LaYSb2B2N2 in P4mm, tetragonal | HSE12s | N(E) within ~0.2 eV of E_F: 0.235 states/eV per atom
Co7Al in Fm-3m, cubic, +1.5% strain along [001], no Poisson relaxation | LDA | net magnetic moment μ: 1.2 μB per atom
Sr2NiCuP2 in P-6m2, hexagonal | SevenNet-l3i5 (machine-learned potential) | compression modulus: 69 GPa
Li2GeSe3 in Imm2, orthorhombic | r2SCAN | formation energy: -0.9 eV per atom
Ga3AlP3Sb in Amm2, orthorhombic | GFN1-xTB (tight binding) (remark: without LO-TO splitting) | ω_max(Γ): 339 cm⁻¹
Ag2Ga2GeO6 in C2/m, at 6 GPa | r2SCAN | average volume per atom: 12 Å³ per atom
Sn2Pb2S2TeSe in Pm, monoclinic | rev-vdW-DF2 | hole effective mass (harmonic mean over directions): 0.304 m₀
AgNiP in I4/mmm | PET-OMat-S (machine-learned potential) (remark: without LO-TO splitting) | ω_max(Γ): 312 cm⁻¹
Ga2AsBi in R3m, on the lattice of Ga2AsSb | HSE12 | calculated band gap E_g: 0.0 eV
MnRh in Pm-3m, +1.6% biaxial strain in the (110) plane | r2SCAN | N(E) within ~0.2 eV of E_F: 0.876 states/eV per atom | Fermi velocity averaged over the Fermi surface: 3.903 10⁵ m/s | spin polarization around the Fermi energy: 62.89 % | maximum local spin moment: 3.806 μ_B | strain-induced change in total energy: 7.291 meV per atom | ⟨σ_∥⟩ (tension positive): 4.785 GPa [experimental value: unstrained MnRh (tetragonal CuAu (L1_0) type, P4/mmm): ordered moment = 2.3 μB (for Mn, 77 K, neutron diffraction)]
TaNi2 in P6/mmm, on the lattice of MoNi2 | r2SCAN+rVV10 | net magnetic moment μ: 0.0 μB per atom
Rh2As in Fm-3m | HSE06 | lowest q = 0 optical phonon frequency ν_opt (minus sign if imaginary): 237.7 cm⁻¹
Al2In2PAs3 in C2/m, monoclinic, biaxially strained by +3.6% in the (001) plane | BLYP | N(E) within ~0.2 eV of E_F: 0.417 states/eV per atom
SrMnF6 in R-3m, rhombohedral | r2SCAN | net magnetic moment μ: 0.4 μB per atom
BaSrZn4In2Ga2 in Amm2 | r2SCAN+rVV10+SOC (remark: doubtful) | N(E) within ~0.2 eV of E_F: 0.354 states/eV per atom
Na4SrAs2 in R-3m | MACE-MPA-0 (machine-learned potential) | elastic tensor component C44: 15.44 GPa | Poisson's ratio from the Hill-averaged bulk and shear moduli: 0.266 | aggregate compressional wave velocity V_P: 4.187 km s⁻¹ | polycrystalline transverse sound velocity: 2.365 km s⁻¹ | Θ_D (elastic): 265.5 K
NaInTiF6 in P312, trigonal | G0W0+BSE | exciton binding energy (lowest direct state): 1.348 eV | excitation energy of the lowest-lying bright excitonic state: 5.170 eV | index of refraction at 589 nm (excitons included): 1.627
Nb2W5 in R-3m, rhombohedral, +1% biaxial strain parallel to (0001), zero out-of-plane strain | PBEsol | lowest q = 0 optical phonon frequency ν_opt (minus sign if imaginary): 137.5 cm⁻¹
Sc2GaN3 in P-3m1, trigonal, biaxially strained by -0.5% in the (0001) plane | PBEsol | strain-induced change in total energy: 0.957 meV per atom | ⟨σ_∥⟩ (tension positive): -2.590 GPa
RbTaF3 in Pm-3m, cubic | HSE06 | N(E) within ~0.2 eV of E_F: 0.939 states/eV per atom
SnPbSi2Se6 in P312 | rVV10 | elastic tensor component C44: 2.10 GPa | Poisson's ratio from the Hill-averaged bulk and shear moduli: 0.342
RuPtO4 in Cmmm, orthorhombic | HSE12s+SOC | average volume per atom: 10 Å³ per atom
IrSnTe4 in C2/m, monoclinic, +4.5% strain along [001], no Poisson relaxation | mBEEF | N(E) within ~0.2 eV of E_F: 0.474 states/eV per atom
W3Ta8Mo in Immm, orthorhombic, external pressure of 16 GPa | N12 | N(E) within ~0.4 eV of E_F: 0.883 states/eV per atom
Rh2Cu3 in I4/mmm, at 8 GPa | r2SCAN | relative change in volume ΔV/V_0: -3.709 %
Li3IrO4 in Cmmm, orthorhombic | r2SCAN (remark: not the ground state) | net magnetic moment μ: 0.2 μB per atom
HfZrSn2S8 in I-4m2 | r2SCAN+SOC | hole effective mass (harmonic mean over directions): 0.883 m₀
TaTe4 in P4/mcc, tetragonal, +1.12% shear, axes [110] and [001] | r2SCAN+D3(BJ)-ATM | strain-induced change in total energy: 0.132 meV per atom | shearing stress: 0.142 GPa
B4PAs2Sb in Pmm2, orthorhombic | r2SCAN | maximum first-shell P–neighbour separation r_max: 2.027 Å
Pb3Sn2S2Se3 in R3m, -1.5% biaxial strain in the (11-20) plane | SevenNet-0 (machine-learned potential) (remark: without LO-TO splitting) | ω_max(Γ): 200 cm⁻¹
WV3S8 in P-6m2, hexagonal, at the lattice parameters of WMo3S8 | r2SCAN+D3(BJ) | N(E) within ~0.4 eV of E_F: 0.201 states/eV per atom | spin polarization around the Fermi energy: -54.43 % | maximum local spin moment: 0.964 μ_B
Au3Hg2 in I4/mmm, tetragonal | HSE06 | lowest q = 0 optical phonon frequency ν_opt (minus sign if imaginary): 26.00 cm⁻¹